tetragonal Cd₂SnGeAs₄ in I4̄, #82 by DFT (r2SCAN) -> cell volume per atom 27 A^3/atom
WGe5C6 in C222 by BLYP (remark: doubtful: it includes the strain energy of another functional's geometry) -> formation energy from the elements 0.6 eV/atom
tetragonal Ag₂InBSe₄ in I4̄, #82 by mTASK -> harmonic average of the effective mass of holes over crystal directions 0.725 m_e
Ag4Ge2S4TeSe in Cm by r2SCAN+D3(BJ)-ATM -> electron band mass 0.14 m_e
hexagonal RbAgTe in P6₃/mmc, #194 by LAK -> formation energy from the elements -0.8 eV/atom
tetragonal CoInSn₄ in P4/mmm, #123, on the lattice of CoAuSn4 by DFT-PBEsol -> direction-averaged Drude plasma frequency 5.372 eV, in-plane Drude plasma frequency 5.612 eV, c-axis Drude plasma frequency 4.856 eV, direction-averaged ρλ 11.71 10⁻¹⁶ Ω m², basal-plane ρλ 10.78 10⁻¹⁶ Ω m², product of resistivity and electron mean free path along the c direction 14.16 10⁻¹⁶ Ω m²
Ag3SbS2TeSe in P1 by TPSSh (remark: doubtful: it includes the strain energy of another functional's geometry) -> mixing energy relative to Ag₃SbS₂Se₂ and Ag₃SbS₂Te₂ in the C2 structure 2.347 meV atom⁻¹
hexagonal Pt₃Ru₃GeSi₂ in P6̄2m, #189 by DFT-PBEsol (remark: without LO-TO splitting) -> highest optical phonon frequency at Γ 444 1/cm
HfPdCoSi2 in I-4m2 by PET-OMat-S (machine-learned potential) -> elastic modulus C44 74.34 GPa, Poisson's ratio from the Hill-averaged bulk and shear moduli 0.312, polycrystalline longitudinal elastic wave velocity vl 5.464 km/s, aggregate shear-wave velocity VS 2.857 km/s, elastic Debye temperature θD 389.4 K
hexagonal InGaS₃ in P6₃/mmc, #194 by r2SCAN+D3(BJ) -> electron band mass 0.09 m_e
tetragonal ZnTl₂Se₄ in P4̄2m, #111 by PET-OMAD-S (machine-learned potential) -> Voigt–Reuss–Hill shear modulus 16.77 GPa, Young's modulus (Voigt–Reuss–Hill average) 43.04 GPa, elastic modulus C11 46.92 GPa, elastic modulus C12 24.99 GPa, elastic modulus C13 27.58 GPa, elastic modulus C33 44.01 GPa
tetragonal Ga₄P₃Sb in I4̄2m, #121 by hybrid DFT (HSE06) -> theoretical band gap Eg 1.6 eV
monoclinic PtAl in P2/m, #10 by DFT-PBEsol (remark: doubtful: it relaxed to a cell whose proportions differ from the given one's by over 8%) -> cell volume per atom 14 A^3/atom
tetragonal AgLa₂Y in P4mm, #99, on the lattice of MgLa2Y by DFT (r2SCAN) -> density of states within about 0.2 eV of the Fermi energy 1.390 states/eV per atom, mean Fermi velocity ⟨vF⟩ 2.781 10⁵ m/s, direction-averaged Drude plasma frequency 3.663 eV, in-plane Drude plasma frequency 3.893 eV, c-axis Drude plasma frequency 3.151 eV, direction-averaged ρλ 13.25 10⁻¹⁶ Ω m²
NbNi in P4/nmm by RPA@r2SCAN -> formation energy from the elements -0.1 eV/atom [measured: NbNi (phase not stated): formation enthalpy -45.2 kJ/mol, or -0.234 eV/atom]
ZrTi2InC in P4/mmm by hybrid DFT (HSE06) -> theoretical band gap Eg 0.0 eV
B3 MgTe, -2% biaxial strain in the (111) plane by DFT (r2SCAN) -> strain energy 5.702 meV atom⁻¹, ⟨σ∥⟩ (tension positive) -1.413 GPa
rhombohedral CaAgSeI in R3̄m, #166 by LDA+SOC (remark: doubtful: it includes the strain energy of another functional's geometry) -> formation energy from the elements -1.2 eV/atom
CaGaAlSe2S2 in P21, -1.6% biaxial strain in the (010) plane by SevenNet-0 (machine-learned potential) -> cell volume per atom 25 A^3/atom
Rh2Al2Sn in P-3m1 by DFT (r2SCAN) (remark: without LO-TO splitting) -> highest optical phonon frequency at Γ 336 1/cm
tetragonal ZrCdGa₂ in P4/mmm, #123 by PBEsol+SOC -> theoretical band gap Eg 0.0 eV
cubic CoPt₃Si₈ in Pm3̄m, #221 by DFT (r2SCAN) -> density of states within about 0.4 eV of the Fermi energy 0.164 states/eV per atom, max. Γ phonon freq. (computed cell) 433.4 1/cm, mixing energy relative to CoSi₂ and PtSi₂ in the Fm3̄m structure -14.66 meV atom⁻¹
hexagonal Zr₂N₂Te in P6₃/mmc, #194, +2% biaxial strain in the (0001) plane, other dimensions held by DFT (r2SCAN) (remark: without LO-TO splitting) -> highest optical phonon frequency at Γ 610 1/cm
monoclinic Te₃SeO₈ in C2, #5, at 2 GPa by DFT-PBEsol -> theoretical direct band gap 2.946 eV
B1 AlN by hybrid DFT (HSE06) -> theoretical band gap Eg 6.1 eV [measured: AlN (wurtzite, P63mc): band gap 6.2 eV (298 K)]
rhombohedral In in R3̄m, #166 by DFT (r2SCAN) -> product of resistivity and electron mean free path along the c direction 7.154 10⁻¹⁶ Ω m²
rhombohedral Au₂Ag₃ in R3̄m, #166, on the lattice of Ni2Ag3 by r2SCAN+rVV10 -> density of states within about 0.2 eV of the Fermi energy 0.233 states/eV per atom
trigonal Hf₂ZrCN₂ in P3m1, #156, +3% uniaxial strain along [11-20] by DFT (r2SCAN) -> density of states within about 0.2 eV of the Fermi energy 0.259 states/eV per atom, strain energy 13.77 meV atom⁻¹, applied uniaxial stress (σ > 0 for tension) 12.00 GPa
Pb5Te3SSe in Cm by DFT (r2SCAN) (remark: doubtful) -> electron band mass 0.20 m_e
SbRh3 in Pm-3m, -1.2% biaxial strain in the (001) plane by HISS -> lowest optical-branch frequency at the BZ center (negative for an imaginary mode) 129.7 1/cm
half-Heusler ScPdSb in F4̄3m, #216, +1% biaxial strain in the (001) plane by PET-OMat-S (machine-learned potential) -> cell volume per atom 22 A^3/atom
Co3IrGeSi3 in R3 by PET-OMat-S (machine-learned potential) -> cell volume per atom 12 A^3/atom